Q: What does harmonic transition-state theory on rev-vdW-DF2 give for the reaction Ru(EtCp)(dmpd)* → Ru(dmpd)* + (EtCp)* on Ru(10-15) precovered with 5.9 NH per nm² (1.69 nm² cell, dmpd: 2,4-dimethylpentadienyl) (remark: this method missed its lab check on clean surfaces' barriers; the layer rearranges into a higher form than its reference, and a lower one may exist; the barrier may be far too high, as the path may not begin at the reactant's lowest pose; the saddle has no imaginary mode on a rigid slab; the search may have missed a lower arrangement of the layer; may be too fast, as any rise to the separated fragments isn't counted)?
A: The lg(k_fwd/s⁻¹) at 200 °C is 8.7, the lg(k_fwd/s⁻¹) at 300 °C is 9.5 and the lg(k_fwd/s⁻¹) at 400 °C is 10.0.

Q: What does harmonic transition-state theory on optB88-vdW//rev-vdW-DF2 give for MoO₂(CH₃)I* + H* → MoO₂I* + CH₄* on Mo(111) (remark: the same calculation in rev-vdW-DF2 missed its lab check on barriers)?
A: The log10 of the forward reaction rate per site in s⁻¹ at unit coverages and 200 °C is 4.0, the log10 of the forward reaction rate per site in s⁻¹ at unit coverages and 300 °C is 5.8 and the log10 of the forward reaction rate per site in s⁻¹ at unit coverages and 400 °C is 7.0.

Q: What does harmonic transition-state theory on r²SCAN+rVV10//rev-vdW-DF2 give for loss of one Br atom from adsorbed SiBrI₂ to the surface, forming SiI₂* and Br*, on Si-terminated Mo₅Si₃(110) (remark: the same calculation in rev-vdW-DF2 missed its lab check on barriers; further bonds break past the saddle)?
A: The lg(k_fwd/s⁻¹) at 200 °C is 11.0, the lg(k_fwd/s⁻¹) at 300 °C is 11.3, the lg(k_fwd/s⁻¹) at 400 °C is 11.6 and the log₁₀(k_−1/s⁻¹), reverse step, per site with θ = 1 for each reacting adsorbate, T = 300 °C is 2.5.

Task: estimate the harmonic transition-state theory on r²SCAN+rVV10//rev-vdW-DF2 result for the H-transfer step from adsorbed CF₃CHO to the Rh(100) surface, CF₃CHO* → CF₃CO* + H* (remark: the same calculation in rev-vdW-DF2 missed its lab check on barriers).
Answer: lg(k_fwd/s⁻¹) at 200 °C 13.0, lg(k_fwd/s⁻¹) at 300 °C 13.0, lg(k_fwd/s⁻¹) at 400 °C 13.1, log₁₀(k_−1/s⁻¹), reverse step, per site with θ = 1 for each reacting adsorbate, T = 300 °C 5.6 and log10 of the probability of reaction per surface impingement from the gas at 300 °C 0.0

Q: What does harmonic transition-state theory on rev-vdW-DF2 give for CH₂C(O)CHCCH(ads) → CH₂C(O)CHCC(ads) + H(ads) on RuAl(110) with mixed Al/Ru termination (remark: this method missed its lab check on barriers)?
A: The lg(k_fwd/s⁻¹) at 200 °C is 8.7, the lg(k_fwd/s⁻¹) at 300 °C is 9.5, the lg(k_fwd/s⁻¹) at 400 °C is 10.0 and the log₁₀(k_−1/s⁻¹), reverse step, per site with θ = 1 for each reacting adsorbate, T = 300 °C is 7.4.

Task: estimate the harmonic transition-state theory on rev-vdW-DF2 result for the reaction CCC* → C2* + C* on Al/Cu-terminated θ-CuAl2(101) (remark: this method missed its lab check on barriers; the surface itself rearranges).
Answer: lg(k_fwd/s⁻¹) at 200 °C -2.5, lg(k_fwd/s⁻¹) at 300 °C 0.2, lg(k_fwd/s⁻¹) at 400 °C 2.2 and log₁₀(k_−1/s⁻¹), reverse step, per site with θ = 1 for each reacting adsorbate, T = 300 °C 4.5

Q: What does harmonic transition-state theory on rev-vdW-DF2 give for the reaction Ir(MeCp)(cod)* → Ir(MeCp)* + cod* on Ir(211) precovered with 1.1 (MeCp) per nm² (1.82 nm² cell, cod: 1,5-cyclooctadiene) (remark: this method missed its lab check on clean surfaces' barriers; an adsorbate's ring lies on the surface, and has nearly left its metal; DFT didn't follow the whole path; may be too fast, as any rise to the separated fragments isn't counted)?
A: The lg(k_fwd/s⁻¹) at 200 °C is 5.6, the lg(k_fwd/s⁻¹) at 300 °C is 7.0 and the lg(k_fwd/s⁻¹) at 400 °C is 7.9.

Task: estimate the harmonic transition-state theory on RPBE//rev-vdW-DF2 result for cleavage of CHNH* into CNH* + H* on a D0₂₃ ZrAl₃(110) slab terminated by Al (remark: a much lower path may exist).
Answer: lg(k_fwd/s⁻¹) at 200 °C 0.2, lg(k_fwd/s⁻¹) at 300 °C 2.5, lg(k_fwd/s⁻¹) at 400 °C 4.2 and log₁₀(k_−1/s⁻¹), reverse step, per site with θ = 1 for each reacting adsorbate, T = 300 °C 9.1

Q: What does harmonic transition-state theory on r²SCAN+rVV10//rev-vdW-DF2 give for loss of one H atom from adsorbed C₂H₄ to the surface, forming CH₂CH* and H*, on Al-terminated Ni₂Al₃(101̄1) (remark: the same calculation in rev-vdW-DF2 missed its lab check on barriers)?
A: The lg(k_fwd/s⁻¹) at 200 °C is -0.5, the lg(k_fwd/s⁻¹) at 300 °C is 1.9, the lg(k_fwd/s⁻¹) at 400 °C is 3.6, the log₁₀(k_−1/s⁻¹), reverse step, per site with θ = 1 for each reacting adsorbate, T = 300 °C is 3.2 and the log10 of the probability of reaction per surface impingement from the gas at 300 °C is -0.1.

Task: estimate the harmonic transition-state theory on optB88-vdW//rev-vdW-DF2 result for SiH₄* + F* → SiH₃* + HF* on Ti₅Si₃(0001) (Si/Ti termination) (remark: the same calculation in rev-vdW-DF2 missed its lab check on barriers; the program warned about an electronic state; a lower path, on which other bonds change too, may exist; a much lower path may exist).
Answer: log10 of the forward reaction rate per site in s⁻¹ at unit coverages and 200 °C -18.5, log10 of the forward reaction rate per site in s⁻¹ at unit coverages and 300 °C -12.9, log10 of the forward reaction rate per site in s⁻¹ at unit coverages and 400 °C -8.9 and log₁₀(k_−1/s⁻¹), reverse step, per site with θ = 1 for each reacting adsorbate, T = 300 °C 7.3

Task: estimate the harmonic transition-state theory on r²SCAN+rVV10//rev-vdW-DF2 result for the reaction Ru(PF3)2* → Ru(PF3)* + PF3* on Ru/Si-terminated CsCl-type RuSi(110) precovered with 14.4 Si per nm² (0.97 nm² cell) (remark: the same calculation in rev-vdW-DF2 missed its lab check on clean surfaces' barriers; the surface itself rearranges; the layer rearranges into a higher form than its reference, and a lower one may exist; the barrier may be too high, as the path starts above the reactants' lowest state).
Answer: lg(k_fwd/s⁻¹) at 200 °C -2.9, lg(k_fwd/s⁻¹) at 300 °C 0.1 and lg(k_fwd/s⁻¹) at 400 °C 2.2

Q: What does harmonic transition-state theory on RPBE//rev-vdW-DF2 give for the reaction NH* + O* → OH* + N* on Si-terminated CoSi2(111) precovered with 9.9 N per nm² (surface cell area 1.12 nm²) (remark: the surface itself rearranges; the layer rearranges into a higher form than its reference, and a lower one may exist; an adsorbed state may be short-lived; the program warned about an electronic state; may include a further rebuilding of the surface; a lower minimum lies just before the saddle)?
A: The log10 of the forward reaction rate per site in s⁻¹ at unit coverages and 200 °C is 9.8, the log10 of the forward reaction rate per site in s⁻¹ at unit coverages and 300 °C is 10.5 and the log10 of the forward reaction rate per site in s⁻¹ at unit coverages and 400 °C is 10.9.

Q: What does harmonic transition-state theory on RPBE//rev-vdW-DF2 give for the reaction Ni(Me-amd)2* → Ni(Me-amd)* + Me-amd* on Al/Ni-terminated NiAl(110) precovered with 4.9 CN per nm² (1.64 nm² cell, Me-amd: N,N'-dimethylacetamidinate) (remark: the saddle has no imaginary mode on a rigid slab; the barrier may be too low, as DFT didn't follow the whole path)?
A: The lg(k_fwd/s⁻¹) at 200 °C is 6.6, the lg(k_fwd/s⁻¹) at 300 °C is 7.7, the lg(k_fwd/s⁻¹) at 400 °C is 8.5 and the log10 of the reactive sticking probability at 300 °C, assuming no blocking by the layer is -9.9.

Q: What does harmonic transition-state theory on r²SCAN+rVV10//rev-vdW-DF2 give for the reaction Hf(CH3)2Cp2* → Hf(CH2)(CH3)Cp2* + H* on Hf/N-terminated HfN(100) (remark: the same calculation in rev-vdW-DF2 missed its lab check on barriers; an adsorbed state has a lower form, perhaps behind a barrier; the barrier may be too low, as DFT didn't follow the whole path)?
A: The lg(k_fwd/s⁻¹) at 200 °C is 1.9, the lg(k_fwd/s⁻¹) at 300 °C is 3.6 and the lg(k_fwd/s⁻¹) at 400 °C is 4.9.

Q: What does harmonic transition-state theory on RPBE//rev-vdW-DF2 give for the HI* → H* + I* step on Si-terminated TaSi₂(101̄2) carrying a preadsorbed iodine density of 6.5 per nm² (surface cell area 1.53 nm²) (remark: the surface itself rearranges; an adsorbed state may be short-lived; the barrier may be too high, as the path starts above the reactants' lowest state; the layer rearranges into a higher form than its reference, and a lower one may exist; the search may have missed a lower arrangement of the layer)?
A: The lg(k_fwd/s⁻¹) at 200 °C is -3.9, the lg(k_fwd/s⁻¹) at 300 °C is -1.1 and the lg(k_fwd/s⁻¹) at 400 °C is 0.9.

Task: estimate the harmonic transition-state theory on optB88-vdW//rev-vdW-DF2 result for the reaction Nb(CH3)3Cl2* + Si* → Nb(CH3)3Cl* + SiCl* on Si-terminated NbSi2(10-12) precovered with 13.7 Si per nm² (1.53 nm² cell) (remark: the same calculation in rev-vdW-DF2 missed its lab check on clean surfaces' barriers; an adsorbed state may be short-lived; a ligand has nearly left the adsorbed molecule; the surface itself rearranges; the layer has a lower arrangement that the search missed; may be too fast, as any rise to the separated fragments isn't counted).
Answer: log10 of the forward reaction rate per site in s⁻¹ at unit coverages and 200 °C 1.9, log10 of the forward reaction rate per site in s⁻¹ at unit coverages and 300 °C 3.7 and log10 of the forward reaction rate per site in s⁻¹ at unit coverages and 400 °C 5.0